Simulation summary

1. CsHoS2 (cesium holmium sulfide) (space group P6_3/mmc): r²SCAN+rVV10 shortest Ho–S bond length 2.75 angstrom, shortest Cs–S bond length 3.44 angstrom
2. beta-MgSO4: GW (G₀W₀@r²SCAN) calculated minimum direct energy gap 9.82 eV, Z(VBM) 0.82, quasi-particle pole strength at the conduction band bottom 0.87
3. Ba2YBiO6 (barium yttrium bismuth oxide) (space group C2/m): r2SCAN meta-GGA me* 0.53 m_0
4. TaNbTe4 (space group P-6m2): r²SCAN+rVV10 formation energy -0.47 eV atom⁻¹
5. AcAlWO6 (space group P-31c): r²SCAN shifted to the HSE06 gap direct absorption onset at α = 1 μm⁻¹ 5.04 eV, calculated absorption onset energy minus bandgap 0.56 eV, direct absorption onset at α = 10 μm⁻¹ 5.21 eV, 589 nm absorption coefficient due to k-conserving transitions 0.00 per μm, ideal solar cell efficiency for a 0.5 μm thick absorber with direct absorption only 0.0 %
6. intermetallic Ta6NbMo2 (space group C2/m): r2SCAN meta-GGA real part of the dielectric constant at a wavelength of 633 nm -1.5, Im(ε) at 633 nm 19
7. UCs2Br2Cl4 (space group I4/mmm): r²SCAN+U hole effective density of states (Nv) at 300 K 1.9e+21 per cm³, ΔE to next VB (same spin) 0.00 eV, absolute energy difference between the majority- and minority-spin VBMs 1.03 eV
8. AgICl5 (space group P-1): r²SCAN+rVV10 Ag 4d orbital occupancy per atom 9.5, centre of gravity of the occupied Ag 4d states with respect to the top of the valence band -3.53 eV, I 5p orbital occupancy per atom 4.0, Cl 3p orbital occupancy per atom 5.4, centre of gravity of the occupied Cl 3p states with respect to the top of the valence band -2.43 eV
9. Sr2YRh4Sb3 (space group P-4m2): r2SCAN meta-GGA 450 nm reflectance 44 %, 550 nm reflectance 42 %, 633 nm reflectance 49 %, 650 nm reflectance 48 %
10. intermetallic Zr11Fe4Zn9 (space group Cmmm): r2SCAN meta-GGA magnetic moment on the iron atom 1.68 μB
11. C7H7CuINO2 (space group P2_1/c): r²SCAN+rVV10 C44 10.8 GPa, C55 5.9 GPa, C66 11.2 GPa, C15 1.0 GPa, C25 1.0 GPa, C35 6.1 GPa
12. RbTlHg2Se4 (rubidium thallium mercury selenide) (space group I222): r2SCAN meta-GGA r2SCAN Eg w/o SOC 1.49 eV
13. YRu2Ga2C (yttrium ruthenium gallium carbide) (space group P4/mmm): r2SCAN meta-GGA interband imaginary permittivity ε″ at 0.5 eV 66, interband imaginary permittivity ε″ at 0.75 eV 36, interband imaginary permittivity ε″ at 1 eV 31, interband imaginary permittivity ε″ at 1.25 eV 25, interband imaginary permittivity ε″ at 1.5 eV 18, interband imaginary permittivity ε″ at 2 eV 15
14. PtGa8O8 (platinum gallium oxide) (space group Fm-3m): r2SCAN meta-GGA me* 0.23 m_0
15. C12H18MnO14S2 (space group P-1): r²SCAN+U+rVV10 electron effective mass at 16° from the b axis 1.9 m_0, electron effective mass at 16° from the normal to the bc plane 3.1 m_0, effective electron mass at 2° to the ab-plane normal 36 m_0
16. intermetallic ScMgSn2 (space group I4/mmm): r2SCAN meta-GGA reflection dip wavelength λ_dip 740 nm, reflectance at the dip 58 %
17. La4GaTeS2 (space group P2/m): r²SCAN+rVV10 DOS(EF) (with SOC) 0.53 per eV per atom
18. intermetallic Zr6NiRu5 (space group Immm): r2SCAN meta-GGA density of electronic states at εF 0.34 per eV per atom
19. TbMg3 (space group Fm-3m): r2SCAN meta-GGA 450 nm reflectance 49 %, 550 nm reflectance 61 %, 633 nm reflectance 53 %, 650 nm reflectance 54 %
20. Pd2InO4 (palladium indium oxide) (space group I4_1/a): r2SCAN meta-GGA cell volume per atom 11.3 A^3/atom
21. intermetallic YbGa2Al2 (space group I4/mmm): r2SCAN meta-GGA 450 nm reflectance 59 %, 550 nm reflectance 54 %, 633 nm reflectance 53 %, 650 nm reflectance 53 %
22. intermetallic YHf3Rh4 (space group R-3m): r2SCAN meta-GGA real part of the dielectric constant at a wavelength of 633 nm -2.6, Im(ε) at 633 nm 17
23. Ce3AlTiS7 (cerium aluminum titanium sulfide) (space group P6_3): r2SCAN meta-GGA shortest Al–S bond length 2.24 angstrom, shortest Ti–S bond length 2.52 angstrom, shortest Ce–S bond length 2.88 angstrom
24. TiBa2Se2S2 (space group I4/mmm): r²SCAN+rVV10 B 58.8 GPa
25. Rb3Pb2NiF9 (rubidium lead nickel fluoride) (space group P-3m1): r²SCAN+U maximum local spin magnetic moment μ_spin within a sphere 1.74 μB
26. In2Tl2TeSe3 (space group Fmm2): HSE06 hybrid DFT calculated band gap 1.01 eV
27. Sr2AlGe (strontium aluminum germanide) (space group Amm2): r2SCAN meta-GGA calculated band gap 0.00 eV
28. PTeO5 (space group Pnma): r2SCAN meta-GGA average P Bader charge 3.88 e, average Te Bader charge 3.05 e, average O Bader charge -1.39 e
29. Zr-umbite (K2ZrSi3O9·H2O): r²SCAN shifted to the HSE06 gap direct absorption onset at α = 1 μm⁻¹ 7.08 eV, calculated absorption onset energy minus bandgap 0.27 eV, direct absorption onset at α = 10 μm⁻¹ 7.20 eV, 589 nm absorption coefficient due to k-conserving transitions 0.00 per μm, ideal solar cell efficiency for a 0.5 μm thick absorber with direct absorption only 0.0 %
30. Mg3MnO4 (magnesium manganese oxide) (space group Cmmm): r²SCAN+U hole mass along the a-axis 1.5 m_0, hole effective mass along c 2.1 m_0
31. Ba2Pd6AuP (space group C2/m): r2SCAN meta-GGA shortest Pd–P bond length 2.29 angstrom, shortest Pd–Au bond length 2.72 angstrom, shortest Ba–Pd bond length 3.20 angstrom
32. intermetallic Ba3Sr2Ga2 (space group C2/m): r2SCAN meta-GGA (remark: metallic, and in good metals electrons carry most of the heat) bulk/shear modulus ratio 1.81, vl 2.60 km/s, shear wave velocity 1.46 km/s, mean sound velocity vm 1.63 km/s, θD 137 K, κph,min 0.24 W/(m K)